4H-carborundum, Mg_C center, 4H, C k site, charge state +2, 2 unpaired electrons, off-site Mg, free-carrier scattering neglected, defect concentration 1×10²⁰ cm⁻³, directionally averaged / r2SCAN + T-matrix and Boltzmann transport (remark: this method missed its lab check on dopants that give free carriers; the defect's scattering is probably a little low; leaves out scattering by the defect's spin or reorientation; may not be converged in the phonon mesh) / κL (300 K, defect IFC perturbation only) 158 W/mK